β-Ga<sub>2</sub>O<sub>3</sub> [C2/m, #12], complex formed by Sn substituting for Ga and an O-site vacancy, on the Ga site with 6 O neighbours at a mean 2.00 Å and the O site with 4 Ga neighbours at a mean 2.01 Å, net spin 1 μB at charge +2 and 0 μB at charge +1, in a metastable form at charge +2 and +1 by HISS (remark: one charge is never the lowest (negative U); the pair isn't bound at some charges; such barriers missed their lab check, and real ones can be far lower) => classical capture barrier from the configuration-coordinate curves (electron capture at charge +2) 0.21 eV, Marcus capture barrier (electron capture at charge +2) 0.11 eV
zinc blende AsB, Mn substituting for B, net spin 4 μB at charge 0 and 5 μB at charge -1 by DD-r²SCAN (remark: from an extrapolated curve; such barriers missed their lab check, and real ones can be far lower) => classical capture barrier from the configuration-coordinate curves (hole capture at charge -1) 0.70 eV
CdTe (cadmium telluride), Sb substituting for Cd, net spin 0 μB at charge +1 and 1 μB at charge 0 by DD-r²SCAN (remark: one vibration describes it poorly; such barriers missed their lab check, and real ones can be far lower) => classical capture barrier from the configuration-coordinate curves (electron capture at charge +1) 0.06 eV
GaN (gallium nitride), complex formed by Al substituting for Ga and P substituting for N, net spin 1 μB at charge +1 and 0 μB at charge 0 by HISS (remark: the pair isn't bound at some charges; from an extrapolated curve; such barriers missed their lab check, and real ones can be far lower) => classical capture barrier from the configuration-coordinate curves (hole capture at charge 0) 0.00 eV, Marcus capture barrier (hole capture at charge 0) 0.01 eV
cubic diamond (C), S–vacancy pair, net spin 1 μB at charge -1 and 0 μB at charge -2 by HSE06 (remark: such barriers missed their lab check, and real ones can be far lower) => classical capture barrier from the configuration-coordinate curves (electron capture at charge -1) 0.38 eV, Marcus capture barrier (electron capture at charge -1) 0.35 eV
α-Al2O3 [R-3c], Au on Al's site, net spin 1 μB at charge -1 and 0 μB at charge -2 by HISS (remark: such barriers missed their lab check, and real ones can be far lower) => classical capture barrier from the configuration-coordinate curves (electron capture at charge -1) 1.31 eV, Marcus capture barrier (electron capture at charge -1) 1.21 eV, Marcus capture barrier (hole capture at charge -2) 1.30 eV
cubic O<sub>3</sub>Y<sub>2</sub> [Ia-3, #206], Mn substituting for Y, on the Y site with 6 O neighbours at a mean 2.28 Å, net spin 4 μB at charge 0 and 5 μB at charge -1 by HISS (remark: such barriers missed their lab check, and real ones can be far lower) => classical capture barrier from the configuration-coordinate curves (electron capture at charge 0) 0.24 eV, Marcus capture barrier (electron capture at charge 0) 0.27 eV
diamond cubic Si [Fd-3m], Au on Si's site next to interstitial O, net spin 1 μB at charge 0 and 0 μB at charge -1 by HSE06 (remark: such barriers missed their lab check, and real ones can be far lower) => classical capture barrier from the configuration-coordinate curves (electron capture at charge 0) 0.22 eV, Marcus capture barrier (electron capture at charge 0) 0.18 eV, Marcus capture barrier (hole capture at charge -1) 0.65 eV